Simulation summary

Crystal, Symmetry, Theory, Result
Mg5Zn4O9, C2/m, DFT-HSE06, calculated least direct gap 4.80 eV
NbCs3Te4, Pnma, DFT-HSE06, calculated least direct gap 2.13 eV; calculated band gap with spin-orbit coupling 2.04 eV; density 4.27 g/cm³; energy above competing phases -63 meV/atom